Compound & Symmetry & System & Method & Remark & Surface formation energy [J/m²] \\
\hline
RuNiGeSi & Pmn21 & (010) surface, 5.5 Å film & SevenNet-l3i5 (machine-learned potential) & - & 1.70 \\
rutile hafnium dioxide & - & (001) face, film thickness 8.1 Å & DFT (PBEsol) & doubtful: it includes the strain energy of another functional's geometry & 2.14 \\